* Ti3NbC2N2 (Pm): DFT-r2SCAN mean density of states in a window of roughly ±0.4 eV centred on EF 0.348 states/eV per atom
* SrNiCuSi (R3m), (11-20) face, slab thickness = 8.1 Å: DFT-PBEsol surface formation energy 1.28 J/m2
* Sc3Sb2S (P-3m1): PET-OMAD-S (machine-learned potential) E_form -1.31 eV per atom
* MgVI4 (P2/m), two-dimensional structure, 2-layer: DFT (LDA) IP 4.70 eV
* Pb2TaRuO6 (R-3), (11-20) face, slab thickness = 5.6 Å: DFT-HSE06 IP 4.94 eV
* Zr (Fm-3m), neutral B interstitial, 27-atom cell: DFT-r2SCAN mean density of states in a window of roughly ±0.4 eV centred on EF 1.289 states/eV per atom
* Hf2Si (I4/mcm), Mg replacing Si, 1 in every 8 substituted: DFT-HSE06 mean density of states in a window of roughly ±0.4 eV centred on EF 0.396 states/eV per atom
* GdSeO3Cl (Pnma), (010) face, slab thickness = 10.5 Å: DFT-r2SCAN surface formation energy 0.44 J/m2
* Mg2Cd4S5Se (Cm), Mn substituting for Cd (site 2 of 4), 1 in 12: DFT-PBEsol total magnetic moment per cell 5 μ_B, maximum atom-resolved spin moment 4.163 μ_B
* TaMnFeSn (F-43m), (110) face, slab thickness = 8.6 Å: DFT-HSE06 WF 4.49 eV
* SrLu2O4 (I4_1/amd), Cl replacing O, 1 in every 16 substituted: DFT-PBEsol calculated maximum gap around the Fermi energy 3.159 eV, calculated electronic gap between occupied and empty levels 0.000 eV
* Ta2NbWSe8 (Pmm2), P substituting for Se (next to 1 Ta and 2 W), 1 in 16: MACE-MPA-0 (machine-learned potential) (remark: doubtful: it includes the strain energy of another functional's geometry) energy of substitution 0.91 eV
* CdZnSSe (Pmn21), Cl substituting for Se, 1 in 8: DFT-r2SCAN lattice parameter along the a axis 4.090 angstrom, cell parameter along the b axis 7.099 angstrom, c 6.716 angstrom, doped-site bond distance d_avg, averaged over the 4 nearest neighbours 2.684 angstrom, relative change in volume per atom 1.642 %
* K2TcCl6, (111)-oriented slab, t ≈ 11 Å, outermost K atoms replaced with Cs: DFT-PBEsol mean density of states in a window of roughly ±0.2 eV centred on EF 1.292 states/eV per atom
* Zr4SnC2Sb (P-6m2), (11-20) face, slab thickness = 5.1 Å: MS0 WF 3.47 eV
* Ti7Ni6 (R-3m), (10-11) face, slab thickness = 4.1 Å: SevenNet-l3i5 (machine-learned potential) surface formation energy 1.54 J/m2
* Fe2CoAl4 (I4/mmm): DFT-r2SCAN lattice parameter along the a axis 5.623 angstrom, c 5.671 angstrom
* SrSnS2 (P2_1/m), (010) face, slab thickness = 8.3 Å: DFT-HSE06 (remark: doubtful: it includes the strain energy of another functional's geometry) surface formation energy 0.35 J/m2
* HfZr2Co3 (P-3m1), (10-10) face, slab thickness = 3.8 Å: DFT-PBEsol mean density of states in a window of roughly ±0.2 eV centred on EF 0.902 states/eV per atom, maximum atom-resolved spin moment 0.000 μ_B
* Zr3RhNi2Ga3 (P-62m), (10-10) face, slab thickness = 6.0 Å: HISS calculated E_gap 0.00 eV
* K2TeBr4I2 (C2/m), (001) face, slab thickness = 12.9 Å: vdW-DF-cx IP 5.95 eV
* BaMgAu2Zn2 (P-3m1), (10-10) surface, 7.8 Å film: DFT-PBEsol WF 2.94 eV
* FeRu4CoAl6 (Amm2): DFT-r2SCAN (remark: not the ground state) cell volume per atom 12.9 Å3/atom
* Ba4Bi2S (C2/m), (010) face, slab thickness = 9.6 Å: DFT-HSE06 calculated min. direct gap 0.447 eV